## A15 Mo3Si (space group Pm-3n)
TM results
electronic density of states near the Fermi level (within about 0.4 eV): 0.490 states/eV per atom

## TaCu₂Zn₃ (space group P4/mmm, tetragonal), neutral Zn vacancy (V_{Zn}) (14-fold site), periodic cell with 24 atoms
GAM results
electronic density of states near the Fermi level (within about 0.4 eV): 0.411 states/eV per atom

## TiAg4 (space group C2/m)
optB88-vdW results
electronic density of states near the Fermi level (within about 0.4 eV): 0.789 states/eV per atom

## LaIrSiN (space group P4/nmm, tetragonal), Ga-for-Si substitution (Ga_{Si}), on 1 of 8 sublattice sites
DFT-r2SCAN results
electronic density of states near the Fermi level (within about 0.4 eV): 0.319 states/eV per atom

## Pt₂PdAl (space group Fmmm, orthorhombic), neutral Pd antisite on the Pt site (Pd_{Pt}) (12-fold site), periodic cell with 32 atoms
MVS results
electronic density of states near the Fermi level (within about 0.4 eV): 0.514 states/eV per atom

## C15 NbCr₂, Cd-for-Cr substitution (Cd_{Cr}), on 1 of 16 sublattice sites
DFT-r2SCAN results
electronic density of states near the Fermi level (within about 0.4 eV): 0.892 states/eV per atom

## Nb2W2STe7 (space group P3m1), Cl substituting for S, 1 in 4
DFT-HSE06 results
electronic density of states near the Fermi level (within about 0.4 eV): 0.385 states/eV per atom

## Zr₇C₃N₄ (space group Cm, monoclinic), F-for-N substitution (F_{N}) (site 2 of 4), on 1 of 12 sublattice sites
r2SCAN+rVV10 results
electronic density of states near the Fermi level (within about 0.4 eV): 0.249 states/eV per atom

## IrIn3 (space group Cmcm), neutral Ir vacancy, 24-atom cell
DFT-r2SCAN results
electronic density of states near the Fermi level (within about 0.4 eV): 0.342 states/eV per atom

## Sc₃Ni₇P₄ (space group C2/m, monoclinic), Pt-for-Ni substitution (Pt_{Ni}) (site 2 of 4), on 1 of 14 sublattice sites
DFT-PBEsol results
electronic density of states near the Fermi level (within about 0.4 eV): 0.586 states/eV per atom

## Ba₂ScPd₄Sn₃ (space group P-4m2, tetragonal)
DFT-HSE06 results
electronic density of states near the Fermi level (within about 0.4 eV): 0.498 states/eV per atom

## Pd₄NiCuSn₂ (space group Pmmm, orthorhombic)
MVS results
electronic density of states near the Fermi level (within about 0.4 eV): 0.380 states/eV per atom

## Fe₄Al₃B₂ (space group P4/mmm, tetragonal), Pt-for-Fe substitution (Pt_{Fe}) (14-fold site), on 1 of 16 sublattice sites
BEEF-vdW results
electronic density of states near the Fermi level (within about 0.4 eV): 0.404 states/eV per atom

## Co₂AgZn₉ (space group P4/mmm, tetragonal), neutral Co antisite on the Zn site (Co_{Zn}) (site 1 of 4), periodic cell with 48 atoms
DFT-r2SCAN results
electronic density of states near the Fermi level (within about 0.4 eV): 0.343 states/eV per atom
DOS spin polarization near EF: -32.65 %
total magnetization of the cell: 14.05 μ_B
largest local magnetic moment (spin contribution): 1.817 μ_B

## Ca4In2O (space group I41/amd)
BEEF-vdW results
electronic density of states near the Fermi level (within about 0.4 eV): 0.344 states/eV per atom

## Li₃SrNb₄O₁₂ (space group Im-3, cubic), S-for-O substitution (S_{O}), on 1 of 24 sublattice sites
DFT (LDA) results
electronic density of states near the Fermi level (within about 0.4 eV): 0.162 states/eV per atom